{"compound": "TaW3", "space_group": "Immm", "system": "-3% biaxial strain in the (100) plane", "method": "r²SCAN", "longest W–X distance (X = first-shell neighbor) [angstrom]": 2.763, "strain perpendicular to the (100) plane [%]": 2.562}